Formula, Space group, Functional, Remark, Result
orthorhombic Ge2N2O, Imm2, HSE, -, calculated smallest direct gap 4.635 eV
orthorhombic Mg2Rh3In, Cmmm, r²SCAN, without LO-TO splitting, highest zone-center phonon 309 cm⁻¹
Sr2Ca2Bi2S, I4/mmm, GGA-PBEsol, -, volume 33 Å³ per atom
tetragonal BaAuAlGe2, I4mm, r²SCAN, -, resistivity from phonons at 300 K (in the basal plane) 12.75 μΩ cm; resistivity from phonons at 300 K (along c) 25.24 μΩ cm; electron-phonon coupling constant λ 0.396; electrons' mean free path at 300 K 10.61 nm